Calculated properties

a-In-Ga-O (cation ratio In:Ga = 2:1), In atom (bonded to 5 O; to 6 O without the defect; 3.96 Å from the defect) at an O vacancy holding one H (charge -1; as H on metal; the missing O was bonded to 2 In and 1 Ga; nearest metals In at 1.6 Å, Ga at 1.8 Å, In at 2.2 Å, In at 3.5 Å and In at 3.5 Å) by r²SCAN (remark: such values missed their lab check, which had only other elements; a learned potential made the glass; it may ionize in a larger cell; metals trap two of the electrons, and in HSE06 such forms are almost never as stable as charge +1) => ¹¹⁵In nuclear quadrupole coupling constant (C_Q) 275 MHz, η_Q 0.67
a-In-Zn-O (cation ratio In:Zn = 2:1), In atom (bonded to 5 O at 2.05 to 2.28 Å), undefected host, quenched structure no. 3 by LAK on r²SCAN geometries (remark: such values missed their lab check, which had only other elements; a learned potential made the glass) => ¹¹⁵In nuclear quadrupole coupling constant (C_Q) -182 MHz
amorphous In-Ga-Zn-O (In:Ga:Zn = 3:2:1), In atom (bonded to 5 O; 3.83 Å from the defect) at interstitial H (charge -1; as H on metal; nearest metals Ga at 1.5 Å, In at 2.3 Å, Ga at 3.4 Å, Ga at 3.7 Å and Zn at 3.8 Å) by r²SCAN (remark: such values missed their lab check, which had only other elements; a learned potential made the glass; usually not the lowest form at this charge; includes a lasting rearrangement of the glass) => ¹¹⁵In nuclear quadrupole coupling constant (C_Q) -208 MHz, η_Q 0.89
amorphous In-Ga-Zn-O (In:Ga:Zn = 4:1:1), In atom (bonded to 5 O at 2.02 to 2.22 Å), undefected host, quenched structure no. 5 by r²SCAN with semicore states (remark: such values missed their lab check, which had only other elements; a learned potential made the glass) => ¹¹⁵In nuclear quadrupole coupling constant (C_Q) 145 MHz
a-In-Zn-O (cation ratio In:Zn = 5:1), In atom (bonded to 5 O at 2.08 to 2.18 Å), undefected host, quenched structure no. 6 by LAK on r²SCAN geometries (remark: such values missed their lab check, which had only other elements; a learned potential made the glass) => ¹¹⁵In nuclear quadrupole coupling constant (C_Q) 208 MHz
amorphous In-Ga-Zn-O (In:Ga:Zn = 10:1:1), In atom (bonded to 6 O at 2.09 to 2.40 Å) (the higher in coupling of 2 such), undefected host, quenched structure no. 6 by LAK on r²SCAN geometries (remark: such values missed their lab check, which had only other elements; a learned potential made the glass) => ¹¹⁵In nuclear quadrupole coupling constant (C_Q) 259 MHz
a-In-Ga-O (cation ratio In:Ga = 3:1), In atom (with a share of the trapped electrons; neighbours O at 2.11, 2.15 and 2.17 Å; nearest metal In at 2.71 Å; 2.01 Å from the defect) at an O vacancy with one H 3.7 Å away (charge -1; as H on metal; the missing O was bonded to 2 In and 1 Ga; the metals nearest to the vacant site are In at 2.0 Å, In at 2.0 Å, In at 3.4 Å, In at 3.4 Å and In at 3.5 Å) by LAK on r²SCAN geometries (remark: such values missed their lab check, which had only other elements; a learned potential made the glass; metals trap two of the electrons, and in HSE06 such forms are almost never as stable as charge +1) => ¹¹⁵In nuclear quadrupole coupling constant (C_Q) -478 MHz, η_Q 0.06
amorphous form of InGaZnO4, In atom (with a share of the trapped electrons; neighbours O at 2.15, 2.15, 2.22, 2.23 and 2.50 Å; nearest metal In at 2.98 Å; 2.0 Å from the defect) at an O vacancy with one H 4.1 Å away (charge -1; as H on metal; the missing O was bonded to 2 Ga and 1 Zn; the metals nearest to the vacant site are In at 2.0 Å, In at 2.1 Å, In at 2.4 Å, Ga at 2.8 Å and Ga at 3.5 Å) by HSE06 on r²SCAN geometries (remark: such values missed their lab check, which had only other elements; a learned potential made the glass; it may ionize in a larger cell; metals trap two of the electrons, and in HSE06 such forms are almost never as stable as charge +1) => ¹¹⁵In nuclear quadrupole coupling constant (C_Q) 170 MHz, η_Q 0.70
amorphous In-Zn oxide (In:Zn = 1:1), In atom (bonded to 5 O; to 4 O without the defect; 2.60 Å from the defect) at interstitial H (charge +1; as a hydroxyl; nearest metals Zn at 2.5 Å, In at 2.6 Å, In at 2.6 Å, In at 2.7 Å and In at 3.1 Å) by r²SCAN (remark: such values missed their lab check, which had only other elements; a learned potential made the glass; includes a lasting rearrangement of the glass) => ¹¹⁵In nuclear quadrupole coupling constant (C_Q) 199 MHz, η_Q 0.73
amorphous In-Ga-Zn oxide (In:Ga:Zn = 2:3:1), In atom (bonded to 5 O; 3.59 Å from the defect) at interstitial H (charge -1; as H on metal; nearest metals Zn at 1.7 Å, Zn at 2.0 Å, In at 2.4 Å, In at 2.8 Å and Ga at 3.6 Å) by LAK on r²SCAN geometries (remark: such values missed their lab check, which had only other elements; a learned potential made the glass; usually not the lowest form at this charge; includes a lasting rearrangement of the glass) => ¹¹⁵In nuclear quadrupole coupling constant (C_Q) 198 MHz
amorphous In-Ga-Zn-O (In:Ga:Zn = 3:1:1), In atom (bonded to 6 O; 3.73 Å from the defect) at an O vacancy holding two H (charge 0; as two H on metals; the missing O was bonded to 1 In and 2 Ga; nearest metals Ga at 2.0 Å, Ga at 2.2 Å, In at 2.7 Å, In at 3.4 Å and In at 3.6 Å) by r²SCAN (remark: such values missed their lab check, which had only other elements; a learned potential made the glass) => ¹¹⁵In nuclear quadrupole coupling constant (C_Q) -216 MHz, η_Q 0.87
amorphous In-Ga-Zn-O (In:Ga:Zn = 5:1:6), In atom (bonded to 6 O; 3.68 Å from the defect) at an O vacancy holding one H (charge +1; as H on metal; the missing O was bonded to 1 In and 2 Zn; nearest metals Zn at 1.9 Å, Zn at 2.0 Å, In at 2.3 Å, Zn at 2.8 Å and Zn at 3.1 Å) by r²SCAN (remark: such values missed their lab check, which had only other elements; a learned potential made the glass; includes a lasting rearrangement of the glass) => ¹¹⁵In nuclear quadrupole coupling constant (C_Q) -82 MHz, η_Q 0.25